bare Mo(110) slab, reaction HfCp2Me2 → Hf(C5H5)2Me* + Me* (HfCp2Me2 = bis(cyclopentadienyl)dimethylhafnium), in-plane cell area 1.12 nm², pressure of the gas 10 Pa
functional: transition-state theory on r²SCAN+rVV10
remark: this method missed its lab check on sticking probabilities; a higher saddle may lie on the way; a lower path may exist; other bonds change too; the adsorbed molecule has a nearly broken bond; the product can fall back, so it assumes a further step that takes 1 s
log10 of the net rate per site in s⁻¹, ignoring competing reactions (150 °C): 2.3
log10 of the net rate per site in s⁻¹, ignoring competing reactions (250 °C): 1.8
log10 of the net rate per site in s⁻¹, ignoring competing reactions (350 °C): 1.5
log10 of the net rate per site in s⁻¹, ignoring competing reactions (450 °C): 1.1